DFT results

rev-vdW-DF2 predicts that an adlayer of iPr-amd on Ni-terminated δ-Ni2Si(100) (axes b < a < c) (1.57 nm² cell, iPr-amd: N,N'-diisopropylacetamidinate) (remark: not checked against measurements) has a mean formation energy per adsorbate (0.6 per nm², against CH4(g), NH3(g) and H2(g)) of 4.97 eV, a mean formation energy per adsorbate (1.3 per nm², against CH4(g), NH3(g) and H2(g)) of 5.03 eV and a mean formation energy per adsorbate (1.9 per nm², against CH4(g), NH3(g) and H2(g)) of 5.36 eV. r2SCAN+rVV10 predicts that polar orthorhombic (Pca21) ZrO2 with Ba on 3.12% of the cation sites and compensating vacancies on 1.56% of the O sites ((111) film at -1% biaxial strain, one quasi-random Zr31BaO63 cell, uniform polarization reversal with oxygen crossing the cation planes, through Pbcm) has a mean travel of the anions relative to the cations of 0.652 Å and an effective charge of an anion over its travel of -2.03 e.